[r²SCAN] Cu (Fm-3m), (001) surface, 3.6 Å film: E_surf = 1.76 J/m² [measured: Cu (Fm-3m): mean surface energy = 1.78 J/m²]
[r²SCAN] Cd3Hg2SeTe4 (I-4m2), (100) surface, 9.3 Å film (remark: doubtful: it includes the strain energy of another functional's geometry): E_surf = 0.23 J/m²
[PET-OMAD-S (machine-learned potential)] MoGeSi (P21/m), (010) surface, 5.1 Å film: E_surf = 2.23 J/m²
[SevenNet-0 (machine-learned potential)] zirconium titanate (No. 88), (001) surface plane, 10.4 Å film: E_surf = 0.78 J/m²